Simulation summary

formula & space group & method & ρ [g/cc] & energy relative to the most stable decomposition products [meV atom⁻¹] & E$_{coh}$ [eV per atom] & Fermi-level density of states [per eV per atom] \\
\hline
SnSbSe$_2$S$_2$ & P-3m1 & r2SCAN+rVV10 & 5.15 & 70 & 3.28 & 0.26 \\